DFT-PBEsol predicts that monoclinic Fe2Ni2Tl2TeS3 in C2 (remark: not the ground state) has a net magnetic moment of 0.4 μB/atom.
DFT-PBE predicts that the Cr_Fe defect in rhombohedral iron palladium (FePd) in R-3m (1 in every 16 substituted) has a density of states within about 0.4 eV of the Fermi level of 1.055 states/eV per atom, a spin polarisation near the Fermi level of -51.93 %, a net spin moment of the cell of 51.29 μB and a largest spin moment on one atom of 2.947 μB.
Experimentally, Ta2O5 (phase not stated) has a formation enthalpy of -489 kcal/mol (298 K). LAK predicts that orthorhombic ditantalum pentoxide (Ta2O5) in Pmmn (remark: doubtful: it includes the strain energy of another functional's geometry) has a formation energy of -3.2 eV/atom.
rev-vdW-DF2 gives a 2D sheet of monoclinic W2MoS6 in Cm (number of layers: 2) (remark: doubtful) an ionization energy of 5.6 eV.
DFT-r2SCAN gives the (010) monoclinic PtSeTe surface in Cm (5.9 Å thick film) (remark: doubtful: it includes the strain energy of another functional's geometry) a surface energy of 0.8 J/m2.
DFT-PBE gives the (110) tetragonal ordered Al0.5Ga0.5As surface in P4/mmm (5.4 Å thick film) a work function of 5.1 eV.
PET-OMat-S (machine-learned potential) predicts that As substituting for Se in Mg6S5Se in P3m1 (1 in 4) has a substitution energy of 2.7 eV.
HSE06@PBE predicts that Ag2AlInTe4 in C2 has a computed band gap of 1.4 eV.
DFT-PBE predicts that a sheet of Pt2PBr in R3m (1 layer) has a computed band gap of 0.5 eV.
DFT-PBE predicts that AlGaO3 in R-3 has a density of 4.753 g/cm³, a mean distance to the nearest neighbour of 1.893 Å, a lattice constant a of 4.965 Å, a lattice constant c of 14.21 Å, a mean distance from Al to its 6 nearest neighbours of 1.944 Å and a mean distance from Ga to its 6 nearest neighbours of 2.021 Å.
DFT-PBE predicts that the (001) MoSi2-type Hf2Cu surface in I4/mmm (16.8 Å thick film) has a work function of 3.9 eV.
DFT (LDA) predicts that a 2D sheet of hexagonal MoSeTe in P63mc (number of layers: 2) (remark: doubtful) has an electron affinity of 3.7 eV.
PW91 predicts that the V_O (q = 0) defect (site 1 of 2) in orthorhombic silicon(IV) oxide (SiO2) in Pna21 (24-atom simulation cell, O-rich chemical potentials) (remark: doubtful: it includes the strain energy of another functional's geometry) has a formation energy of 4.9 eV.
DFT-PBE gives the (10-10) trigonal Hf3CN2 surface in P-3m1 (8.4 Å thick film) a density of states within about 0.2 eV of the Fermi level of 0.352 states/eV per atom.
DFT-r2SCAN gives rhombohedral Hf2Zr2TiN5 in R3m a density of states within about 0.4 eV of the Fermi level of 0.323 states/eV per atom.
SCAN predicts that C15 ZrV2 has a density of states within about 0.4 eV of the Fermi level of 1.930 states/eV per atom.